Computed values

Within optB86b-vdW, monolayer SnS2 supported by a polar CuBiP2S6 monolayer (polar layer strained into a √3×√3 on 1×1 coincidence cell at 30° rotation, its side without copper facing SnS2 and its dipole pointing the opposite way) (remark: not checked against measurements) is found to have a valence band offset (SnS2's edge minus the polar layer's) of -0.465 eV, a valence band edge of SnS2 relative to the vacuum below the polar layer of -6.540 eV, a conduction band offset (SnS2's edge minus the polar layer's) of -0.969 eV and a conduction band edge of SnS2 relative to the vacuum below the polar layer of -5.001 eV.